r²SCAN molecular dynamics run on CH3-functionalized amorphous SiO2 (4.1 Si-CH3 per nm²), recoil ejection of Si from the surface, Si knocked outward at 0° to the surface normal, starting 5.60 Å below the highest atom, 4 Si-O bonds to the substrate, 1.45 nm² supercell at 0 K (remark: not checked against measurements; a learned potential made the glass) finished: estimated residual outward kinetic energy of Si after escape, for a recoil energy of 28.22 eV = 0.91 eV, estimated residual outward kinetic energy of Si after escape, for a recoil energy of 30.07 eV = 3.39 eV
HSE06 run on alpha-Al2O3 (space group R-3c), C on O's site next to C on O's site, charge 0, spin 1, about C1 symmetry, nucleus: Al with 3 O at 1.77 to 1.83 Å and 2 C at 1.94 to 1.98 Å, 1.94 Å from the atom with the most spin (remark: the isotropic part lacks core polarization) finished: ²⁷Al isotropic hyperfine coupling constant = -0.28 MHz, ²⁷Al anisotropic hyperfine constant b (A∥ = a + 2b) = 6.97 MHz
HSE06 run on monoclinic hafnia, V_O-Ba_Hf complex, lowest-energy structure taken separately for each charge (remark: the supercell may bias an open shell's anisotropy; not checked against measurements) finished: algebraically smallest eigenvalue of P_ij, the elastic dipole tensor, in the -1 charge state with E_F at the valence-band edge (positive if the crystal expands) = 7.8 eV, median eigenvalue of P_ij for q = -1 and E_F = E_v (positive = lattice expansion) = 17.0 eV, most positive principal value of the elastic dipole tensor for charge state -1, Fermi level pinned at the VBM (positive for an expansive defect) = 24.5 eV
r²SCAN+rVV10 run on (0001)-oriented β-Si3N4 with 6.0 NH2 and 6.0 NH surface species per nm², band of the antisymmetric Si-N stretch of NH bonded to two Si (one mode per cell) at the reacting site before the step Ru(dmbd)(CO)3 → Ru(dmbd)(CO)2* + CO (dmbd = 2,3-dimethylbutadiene), computational cell 1.5 nm² in area finished: bond length averaged over the stretching bonds = 1.709 angstrom, Cartesian interatomic force constant along the bond = 20.4 eV/Å²
RPBE//r²SCAN+rVV10 run on AlN (0001) slab carrying 0.75 F per top Al, ligand transfer F* + BCl3 → Cl* + BFCl2, which hands Cl to a top Al atom (originally bonded to 3 N and 3 F), periodic surface cell, 1.33 nm² in area (remark: not checked against measurements; the polar slab has an unscreened field) finished: ΔE_ads before reaction (negative if bound) = -0.71 eV, reaction energy ΔE = E(separated products) − E(separated reactants) = -0.36 eV, energy of the adsorbed product state with respect to the separated reactants = -0.68 eV, product desorption energy = 0.32 eV